r²SCAN+rVV10 run on Sc4SnTe4 (C2/m) finished: bulk modulus B0 = 48 GPa